Calculated properties

In3Ga4N3As4 [R3m] was studied in PET-OMat-S (machine-learned potential) (remark: without LO-TO splitting), where its top optical phonon equals 576 cm-1.